Simulation summary

crystal; system; theory; remark; result
NH2NH adsorbed on Mo(321) precovered with 6.3 I per nm²; 1.11 nm² cell; rev-vdW-DF2; this method missed its lab check on clean surfaces; "E_form using NH3 gas and H2 gas as references 0.32 eV; ΔΔE_ads vs. clean surface (positive = weaker binding) 0.67 eV"
SiF adsorbed on Rh(100); -; r2SCAN+rVV10//rev-vdW-DF2; the same calculation in rev-vdW-DF2 missed its lab check; formation energy referenced to gas-phase HF, SiH4 and H2 -4.13 eV
N-for-O substitution in amorphous Ga-Zn oxide with 1 Ga to every 2 Zn; O site, original bond lengths 1.77 Å (Ga), 1.90 Å (Zn), 1.96 Å (Zn), Fermi energy at the CBM, relative to ½N2 and ½O2; r²SCAN; "a learned potential made the glass; not checked against measurements, and a related check on crystals missed; one site in one model"; "E^f (q = +1) 5.27 eV; E^f (q = -1) 4.01 eV"
Cp adsorbed on Ir(100); -; r2SCAN+rVV10//rev-vdW-DF2; the same calculation in rev-vdW-DF2 missed its lab check; E_form using CH4 gas and H2 gas as references 3.26 eV
V_O defect in amorphous In-Sn-Zn oxide, In/Sn/Zn = 4/1/1; mean over sites, EF = Ec, versus ½O2; HISS; "a learned potential made the glass; not checked against measurements"; E^f (q = +2) 2.88 eV
interstitial F in amorphous In-Zn-O with an In/Zn atomic ratio of 5/1; site where it relaxes to a fluoride ion in the -1 charge state, d(F–In) = 2.16, 2.24, 2.27 Å, EF = EC, μ_F = ½E(F2); HSE; "a learned potential made the glass; not checked against measurements; one site in one model; includes a lasting rearrangement of the glass"; E^f (q = -1) -2.74 eV
H_i close to the Si(110)–SiO2 boundary; 4.4 Å into a-SiO2 from interface 1, 1 O neighbours at q = +1, 1 Si neighbours at q = -1, EF = E_VBM(Si), vs. H2 molecules; HSE; "one site in one model; its depth differs with its charge; not checked against measurements"; defect formation energy E_f for q = +1 0.73 eV
interstitial H near the interface of amorphous Al2O3 on monolayer MoS2; 0.1 Å into the monolayer MoS2 from interface 2, bonded to 1 O at charge +1, bonded to 1 Al at charge -1, Fermi level at the VBM of monolayer MoS2, against H2 molecules; r2SCAN+rVV10; "one site in one model; includes a wider rearrangement of the stack; its depth differs with its charge; not checked against measurements"; defect formation energy E_f for q = +1 -3.32 eV
CH3NHCH2 adsorbed on Co/Si-terminated CoSi2(110); -; optB88-vdW//rev-vdW-DF2; the same calculation in rev-vdW-DF2 missed its lab check; formation energy referenced to gas-phase CH4, NH3 and H2 0.76 eV
self-trapped holes (a peroxide at charge +2) in amorphous InGaZnO4 (cooled at 3 K/ps); on atoms within a few Å of an O site at the top of the valence band, originally bonded to Ga at 1.86 Å, Zn at 2.01 Å, Ga at 2.08 Å, Zn at 2.16 Å, Fermi level at the conduction band minimum, against the perfect film; DD-PBE0; "a learned potential made the glass; not checked against measurements, and a related check on crystals missed; one site in one model"; E^f (q = +2) 3.89 eV
interstitial O near the interface of SiO2 on the polar faces of 4H-SiC; 3.9 Å into the amorphous SiO2 from interface 2, the C face, (000-1), of 4H-SiC against SiO2, bonded to 2 Si at charge 0, bonded to 2 Si at charge -2, Fermi level at the VBM of 4H-SiC, against O2 molecules; HSE; "one site in one model; its rebonding leaves an atom further out short of a bond; the defect moves or rebonds away from this site; not checked against measurements"; "defect formation energy E_f for q = 0 1.83 eV; defect formation energy E_f for q = -1 2.11 eV"
Cl-for-O substitution in amorphous In-Ga oxide with 2 In to every 1 Ga; O site with bond lengths of 1.87, 1.89 Å (O–Ga) and 2.41, 2.47 Å (O–In) before defect formation, εF at the CBM, μ = ½E(Cl2) and ½E(O2); HISS; "a learned potential made the glass; not checked against measurements; one site in one model; includes a lasting rearrangement of the glass"; E^f (q = +1) 2.22 eV